First-principles data

formula	symmetry	functional	result	observed
CaCrO4 (calcium chromium oxide)	#141	r2SCAN+rVV10	density 3.22 g/cm³; energy above competing phases -167 meV/atom; cohesive energy 5.46 eV/atom	density = 3.12 g/cm³
intermetallic RhZnGa	#62	r2SCAN meta-GGA	density 9.49 g/cm³; energy above competing phases 26 meV/atom; cohesive energy 3.76 eV/atom; states at Fermi level 0.30 per eV per atom	-
Tl2Cd2O3 (thallium cadmium oxide)	#12	r2SCAN+rVV10	density 9.14 g/cm³; energy above competing phases 190 meV/atom; cohesive energy 3.13 eV/atom	-
TiAu2	I4/mmm	DFT (PBE)	density 14.21 g/cm³; energy above competing phases -52 meV/atom; cohesive energy 4.24 eV/atom; states at Fermi level 0.48 per eV per atom	-
SmNi2B2	C2/c	r2SCAN meta-GGA	density 7.75 g/cm³; energy above competing phases -30 meV/atom; states at Fermi level 0.44 per eV per atom	-
Ca2InN (calcium indium nitride)	#194	r2SCAN+rVV10	density 3.83 g/cm³; cohesive energy 3.77 eV/atom; states at Fermi level 0.321 per eV per atom	Ca2InN (orthorhombic): density = 3.915 g/cm³ (single crystal, 160 K, X-ray density from lattice parameters)
CaSn(BO3)2	R-3	r2SCAN meta-GGA	density 4.17 g/cm³; energy above competing phases -16 meV/atom; cohesive energy 6.11 eV/atom	density = 4.2 g/cm³ (nordenskiöldine)
CaLaCu4	P6/mmm	r2SCAN meta-GGA	density 5.97 g/cm³; energy above competing phases 27 meV/atom; cohesive energy 3.72 eV/atom; states at Fermi level 0.60 per eV per atom	-